Calculated properties

[B3LYP+D3(BJ)-ATM] ordered AlTe0.25Se0.25S0.5, free-standing 2D crystal: calculated minimum direct band gap = 2.801 eV
[PET-OMat-S+D3(BJ) (machine-learned potential)] Al2InN3 in Immm: formation enthalpy = -0.74 eV atom⁻¹
[PET-OMAD-S (machine-learned potential)] Li2BaGa2 in I4/mmm: C44 = 11.02 GPa
[MACE-MPA-0 (machine-learned potential)] ordered ZnS0.6Se0.2Te0.2 in R3m: Voigt–Reuss–Hill shear modulus = 24.30 GPa, Young's modulus E in the Hill approximation = 63.83 GPa, C11 = 90.00 GPa, C12 = 42.03 GPa, C13 = 33.82 GPa, C33 = 114.5 GPa
[PBE] Co4N in Pm-3m (remark: doubtful: it includes the strain energy of another functional's geometry): formation enthalpy = 0.04 eV atom⁻¹
[PW91] ZrSi2 in Fddd: calculated Eg = 0.00 eV; vs experimental value: ZrSi2 (phase not stated): band gap = 0 eV (metallic, no gap)
[MACE-MPA-0 (machine-learned potential)] ordered Hg0.5Cd0.5Te in R3m: ΔE relative to the P-4m2 configuration = -1.242 meV atom⁻¹
[r2SCAN] HfNb5CN5 in P3m1, under 8 GPa pressure: calculated Eg = 0.00 eV